DFT results

SevenNet-0 (machine-learned potential) gives AlNi in C2/m a formation energy from the elements of -0.6 eV per atom. When AlNi (β′, Pm-3m) is measured, the formation enthalpy is -118 kJ/mol (298 K).
SCAN gives Ge5Si7 in Cm, monoclinic (remark: doubtful: it includes the strain energy of another functional's geometry) a formation energy from the elements of 0.0 eV per atom.
PET-MAD-S 1.6 (machine-learned potential) gives Ga2Al2AsP3 in Fmm2 a formation energy from the elements of -0.6 eV per atom.
DFT (PBEsol) gives hexagonal WO3 in P6/mmm, hexagonal a formation energy from the elements of -2.2 eV per atom. In the lab, WO3 (yellow, P21/c) shows a formation enthalpy of -840 kJ/mol (298 K).
PW91 gives IrCoSi2 in P21 (remark: doubtful: it includes the strain energy of another functional's geometry) a formation energy from the elements of -0.5 eV per atom.
PBE+rVV10L gives PbSiGe2 in R3m, rhombohedral (remark: doubtful: it includes the strain energy of another functional's geometry) a formation energy from the elements of 0.3 eV per atom.
DFT (PBEsol) predicts that TiPdGe in P-62m, hexagonal has a formation energy from the elements of -0.8 eV per atom.
DFT (PBEsol) gives HfZrFe4 in P-6m2 a formation energy from the elements of -0.3 eV per atom.
PET-MAD-S 1.6 (machine-learned potential) gives Sc5AlN6 in C2/m, monoclinic a formation energy from the elements of -2.1 eV per atom.
revPBE predicts that Hf2ZrN4 in Fd-3m, cubic has a formation energy from the elements of -1.7 eV per atom.
DFT (PBEsol) predicts that CaZnMn4Se8 in F-43m, cubic (remark: not the ground state) has a formation energy from the elements of -0.5 eV per atom.
PBE+D3 gives Li2AgBr3 in C2/m, monoclinic a formation energy from the elements of -1.3 eV per atom.
revPBE gives NbMn in R-3m, rhombohedral (remark: doubtful: it includes the strain energy of another functional's geometry) a formation energy from the elements of 0.3 eV per atom.
DFT (PBEsol) gives B1 LaS a formation energy from the elements of -2.2 eV per atom. When it is measured, the formation enthalpy is -456 kJ/mol (298 K).
DFT (PBEsol) gives MoGeSi in P21/m, monoclinic (remark: doubtful: it includes the strain energy of another functional's geometry) a formation energy from the elements of -0.4 eV per atom.
DFT (PBEsol) predicts that Sn4Se7S in P1, triclinic has a formation energy from the elements of -0.3 eV per atom.